r2SCAN meta-GGA predicts that rhombohedral Ti9MgSc8B36 (space group R-3m) has an average volume per atom of 9 Å³/atom.
r2SCAN meta-GGA gives monoclinic V2TiC3 (space group C2/m) a magnetic moment of 0.0 μB per atom.
r2SCAN meta-GGA gives a (100) slab of cubic Cu4SrF12 (space group Im-3) a r²SCAN adsorption energy of O of 4.222 eV, a ΔE_ads(OOH) at the r²SCAN level of 4.37 eV and an E_ads(O) − E_ads(OOH) (r²SCAN) of -0.15 eV.
derived from HSE06, and from the study of a defect (r²SCAN, against HSE06's band edges, with one trapped carrier's self-interaction removed) gives the Li_Mg defect in trigonal ZnMgSeS (space group P3m1) a distance from the dopant's acceptor transition level to the nearer of the VBM and CBM of 0.49 eV.